Computed values

Crystal; Space group; Functional; Mean atoms-in-molecules (AIM) charge on La [e]; Mean atoms-in-molecules (AIM) charge on Ni [e]; Mean atoms-in-molecules (AIM) charge on Ir [e]; Mean atoms-in-molecules (AIM) charge on B [e]; Mean atoms-in-molecules (AIM) charge on N [e]
tetragonal La2NiIrB2N2; P-4m2, no. 115; r2SCAN meta-GGA; 1.74; -0.04; -0.88; 0.73; -2.01